| Formula | Space group | Case | Method | Ionization energy [eV] |
|---|---|---|---|---|
| SnGeSi4 | Imm2 | (010) surface, 12.0 Å film, hydrogen-capped | DFT-PBEsol | 4.13 |